Within r2SCAN, the recoil ejection of Cl from the surface of Si(100)-(2×1), with one Cl on each dimer atom (kick 50° from the outward normal at a random open azimuth to the Cl atom, which has 1 Cl-Si bond to the surface and is outermost, 1.18 nm² cell at 0 K) is found to have a length of its Cl-Si bond to the surface (before the kick) of 2.06 Å and a Bader charge of the kicked Cl (before the kick) of -0.73 e.